Be2Pb2As3P (R3m); DFT (PBE); calculated band gap Eg: 0.0 eV
CaPbZr2O6 (P4/mmm); HSE06@PBE; calculated band gap Eg: 4.3 eV